Simulation summary

Y5Al2Bi [I4/mcm] | DFT-r2SCAN | permittivity at 633 nm (ε1): -1.8 | permittivity at 633 nm (ε2): 14
ThRhAl [#189] | DFT-r2SCAN | permittivity at 633 nm (ε1): -2.7 | permittivity at 633 nm (ε2): 19
niobium triselenide [#63] | r²SCAN+rVV10 | permittivity at 633 nm (ε1): 4.6 | permittivity at 633 nm (ε2): 5.3
HfTa3V8 [#156] | DFT-r2SCAN | permittivity at 633 nm (ε1): 3.4 | permittivity at 633 nm (ε2): 37
Ga3Sn5 [#65] | DFT-r2SCAN | permittivity at 633 nm (ε1): -39 | permittivity at 633 nm (ε2): 31
Ni5GaAl2 [#65] | DFT-r2SCAN | permittivity at 633 nm (ε1): -9.8 | permittivity at 633 nm (ε2): 18
LaRu2Ga5 [#71] | DFT-r2SCAN | permittivity at 633 nm (ε1): -2.6 | permittivity at 633 nm (ε2): 16
Mg2Au4Zn3 [#12] | DFT-r2SCAN | permittivity at 633 nm (ε1): -22 | permittivity at 633 nm (ε2): 15